Simulation summary

When gaseous PtCl2(tmeda) (tmeda: tetramethylethylenediamine) is calculated with PBE0-D3(BJ), the Pt-Cl internuclear separation (center-ligand) is 2.276 angstrom, the Pt-N internuclear separation (center-ligand) is 2.089 angstrom, the q_IAO of the central Pt is 0.53 e and the q_Bader(Pt), central atom is 0.61 e.
We ran ωB97X-D3(BJ) on the gas-phase ligand exchange Pt(MeCp)(CH3)3 + AlCl3 → Pt(MeCp)(CH3)2Cl + Al(CH3)Cl2 and found that its Pt-Cl distance (new bond, first product) is 2.32 angstrom, its Mayer bond order of the new Pt-Cl bond in the first product is 0.79, its Hirshfeld charge q(Pt) in the first product is 0.49 e, its length of the newly formed Al–C bond in the second product is 1.93 angstrom, its Mayer bond index for the Al-C bond formed in the second product is 1.13 and its Hirshfeld charge at the Al center of the second product is 0.56 e.